Calculations on an adlayer of PF3 on Pt(111) (1.29 nm² cell) with harmonic free energies on r²SCAN+rVV10//rev-vdW-DF2 (remark: rough, and ignores reactions) yield an equilibrium adlayer density at 200 °C in 10 Pa PF3 of 4.7 per nm², an equilibrium adlayer density at 300 °C in 10 Pa PF3 of 4.7 per nm² and an equilibrium adlayer density at 400 °C in 10 Pa PF3 of 3.9 per nm².

With harmonic free energies on optB88-vdW//rev-vdW-DF2, we obtain for adsorbed layer of Br atoms on Si-terminated Mo5Si3(110) (surface cell area 1.01 nm²) (remark: not checked against measurements; rough, and ignores reactions) an equilibrium adlayer density at 200 °C in 10 Pa Br2 of 8.0 per nm², an equilibrium adlayer density at 300 °C in 10 Pa Br2 of 7.0 per nm² and an equilibrium adlayer density at 400 °C in 10 Pa Br2 of 7.0 per nm².

With harmonic free energies on RPBE//rev-vdW-DF2, we obtain for the NO adlayer on the Ni/Si-terminated NiSi(010) surface (b < a < c) (surface cell area 1.16 nm²) (remark: not checked against measurements; rough, and ignores reactions) an equilibrium adlayer density at 200 °C in 10 Pa NO of 3.5 per nm², an equilibrium adlayer density at 300 °C in 10 Pa NO of 3.5 per nm² and an equilibrium adlayer density at 400 °C in 10 Pa NO of 3.5 per nm².

Calculations on an adlayer of atomic N on Ir(111) (1.03 nm² cell) with harmonic free energies on optB88-vdW//rev-vdW-DF2 (remark: rough, and ignores reactions) yield an equilibrium adlayer density at 200 °C in 10 Pa N2 of 0.0 per nm², an equilibrium adlayer density at 300 °C in 10 Pa N2 of 0.0 per nm² and an equilibrium adlayer density at 400 °C in 10 Pa N2 of 0.0 per nm².

With harmonic free energies on r²SCAN+rVV10//rev-vdW-DF2, we obtain for F/CoSi2(110) adlayer system with atomic F on the mixed Co/Si termination (surface cell area 1.21 nm²) (remark: not checked against measurements; rough, and ignores reactions; a lower bound, as no denser layer was counted) an equilibrium adlayer density at 200 °C in 10 Pa F2 of 17.3 per nm², an equilibrium adlayer density at 300 °C in 10 Pa F2 of 17.3 per nm² and an equilibrium adlayer density at 400 °C in 10 Pa F2 of 17.3 per nm².

With harmonic free energies on RPBE//rev-vdW-DF2, we obtain for an adlayer of bromine atoms on the Si/Ti-terminated (131) facet of TiSi2 in the C54 structure (unit cell with a < b < c) (surface cell area 1.11 nm²) (remark: not checked against measurements; rough, and ignores reactions) an equilibrium adlayer density at 200 °C in 10 Pa Br2 of 5.4 per nm², an equilibrium adlayer density at 300 °C in 10 Pa Br2 of 5.4 per nm² and an equilibrium adlayer density at 400 °C in 10 Pa Br2 of 5.4 per nm².

With harmonic free energies on rev-vdW-DF2, we obtain for the PF3 adlayer on the Si-terminated Mo3Si(110) surface (surface cell area 1.35 nm²) (remark: not checked against measurements; rough, and ignores reactions) an equilibrium adlayer density at 200 °C in 10 Pa PF3 of 2.2 per nm², an equilibrium adlayer density at 300 °C in 10 Pa PF3 of 0.0 per nm² and an equilibrium adlayer density at 400 °C in 10 Pa PF3 of 0.0 per nm².

Calculations on an adlayer of NH3 on Hf/N-terminated HfN(100) (1.03 nm² cell) with harmonic free energies on optB88-vdW//rev-vdW-DF2 (remark: not checked against measurements; rough, and ignores reactions) yield an equilibrium adlayer density at 200 °C in 10 Pa NH3 of 4.9 per nm², an equilibrium adlayer density at 300 °C in 10 Pa NH3 of 0.0 per nm² and an equilibrium adlayer density at 400 °C in 10 Pa NH3 of 0.0 per nm².

Calculations on an adlayer of atomic O on Si-terminated ZrSi2(021) (axes c < a < b) (0.92 nm² cell) with harmonic free energies on RPBE//rev-vdW-DF2 (remark: not checked against measurements; rough, and ignores reactions; a lower bound, as no denser layer was counted) yield an equilibrium adlayer density at 200 °C in 10 Pa O2 of 17.5 per nm², an equilibrium adlayer density at 300 °C in 10 Pa O2 of 17.5 per nm² and an equilibrium adlayer density at 400 °C in 10 Pa O2 of 17.5 per nm².

With harmonic free energies on rev-vdW-DF2, we obtain for the oxygen adatom layer on (010)-oriented ScSi with Sc/Si surface termination (axes chosen so that c < a < b) (surface cell area 1.16 nm²) (remark: not checked against measurements; rough, and ignores reactions; a lower bound, as no denser layer was counted) an equilibrium adlayer density at 200 °C in 10 Pa O2 of 16.3 per nm², an equilibrium adlayer density at 300 °C in 10 Pa O2 of 16.3 per nm² and an equilibrium adlayer density at 400 °C in 10 Pa O2 of 16.3 per nm².

With harmonic free energies on RPBE//rev-vdW-DF2, we obtain for atomic nitrogen adsorbed as a layer on Ru(0001) (surface cell area 1.02 nm²) (remark: rough, and ignores reactions) an equilibrium adlayer density at 200 °C in 10 Pa N2 of 1.0 per nm², an equilibrium adlayer density at 300 °C in 10 Pa N2 of 1.0 per nm² and an equilibrium adlayer density at 400 °C in 10 Pa N2 of 0.0 per nm².

With harmonic free energies on rev-vdW-DF2, we obtain for the NH3 adlayer on the Al-terminated RuAl(100) surface (surface cell area 1.07 nm²) (remark: not checked against measurements; rough, and ignores reactions) an equilibrium adlayer density at 200 °C in 10 Pa NH3 of 0.0 per nm², an equilibrium adlayer density at 300 °C in 10 Pa NH3 of 0.0 per nm² and an equilibrium adlayer density at 400 °C in 10 Pa NH3 of 0.0 per nm².

With harmonic free energies on RPBE//rev-vdW-DF2, we obtain for an atomic H adlayer on Si-terminated HfSi(210) (b < c < a) (surface cell area 1.07 nm²) (remark: not checked against measurements; rough, and ignores reactions) an equilibrium adlayer density at 200 °C in 10 Pa H2 of 0.0 per nm², an equilibrium adlayer density at 300 °C in 10 Pa H2 of 0.0 per nm² and an equilibrium adlayer density at 400 °C in 10 Pa H2 of 0.0 per nm².

With harmonic free energies on RPBE//rev-vdW-DF2, we obtain for PF3(ads) on Rh(111) (surface cell area 1.01 nm²) (remark: rough, and ignores reactions) an equilibrium adlayer density at 200 °C in 10 Pa PF3 of 0.0 per nm², an equilibrium adlayer density at 300 °C in 10 Pa PF3 of 0.0 per nm² and an equilibrium adlayer density at 400 °C in 10 Pa PF3 of 0.0 per nm².

With harmonic free energies on optB88-vdW//rev-vdW-DF2, we obtain for atomic zinc adsorbed as a layer on Co(0001) (surface cell area 0.85 nm²) (remark: not checked against measurements; rough, and ignores reactions) an equilibrium coverage (400 °C, under 10 Pa of Zn) of 14.1 per nm².

Calculations on atomic oxygen adsorbed as a layer on Ni(111) (surface cell area 0.85 nm²) with harmonic free energies on rev-vdW-DF2 (remark: not checked against measurements; rough, and ignores reactions) yield an equilibrium adlayer density at 400 °C in 10 Pa O2 of 9.4 per nm².